{"formula": "Ba2MnB2O6", "sg": "C2/m", "case": "(100) surface, 12.5 Å film", "xc": "r²SCAN", "remark": "not the ground state", "electron affinity [eV]": 0.59}
{"formula": "SnFrTe3", "sg": "P-1", "case": "(001) surface, 7.1 Å film", "xc": "optB86b-vdW", "electron affinity [eV]": 3.35}
{"formula": "Hg2CdTe3", "sg": "I-4m2", "case": "(100) surface, 9.2 Å film", "xc": "r²SCAN", "electron affinity [eV]": 4.15}
{"formula": "ordered Si0.5Sn0.5", "sg": "P-3m1", "case": "(10-10) surface, 11.0 Å film, hydrogen-capped", "xc": "HSE06", "electron affinity [eV]": 3.47}